Simulation summary

With DFT (LDA), we obtain for polar orthorhombic (Pca21) HfO2 with Y on 6.25% of the cation sites, Ti on 3.12% of the cation sites and compensating vacancies on 1.56% of the O sites (stress-free, one quasi-random Hf29Y2TiO63 cell) (remark: not checked against measurements) an a of 5.180 Å, a unit-cell dimension along the b axis of 4.998 Å and a lattice constant c of 5.023 Å.